* SiMeCl3 adsorbed on Si(100)-(2×1), with one Cl on each dimer atom, coverage 0.85 per nm², intact: r2SCAN+rVV10 surface deformation energy 0.00 eV, deformation energy of the adsorbate 0.00 eV, interaction energy between the distorted adsorbate and distorted surface -0.30 eV, non-local van der Waals contribution to the adsorption energy -0.21 eV
* HBr adsorbed on α-cristobalite SiO2(101) with a mixed termination of 2.4 trimethylsiloxy and 2.4 OH nm⁻², coverage 0.61 per nm², intact: r2SCAN+rVV10 (remark: one of several forms of this termination) surface deformation energy 0.10 eV, deformation energy of the adsorbate 0.02 eV, interaction energy between the distorted adsorbate and distorted surface -0.57 eV, non-local van der Waals contribution to the adsorption energy -0.19 eV, adsorption ΔZPE 0.05 eV, highest normal-mode wavenumber of the adsorbate in the harmonic approximation 2206 cm^-1
* Si2Cl6 on monoclinic HfO2(001) after fluorination to 7.6 bridging F per square nanometre, coverage 0.95 per nm², intact: r2SCAN+rVV10 (remark: partly dissociated, with a bond stretched by over 18%; one of several forms of this termination; the surface is metastable, as it has a lower form) surface deformation energy 1.37 eV, deformation energy of the adsorbate 3.03 eV, interaction energy between the distorted adsorbate and distorted surface -6.44 eV, non-local van der Waals contribution to the adsorption energy -0.77 eV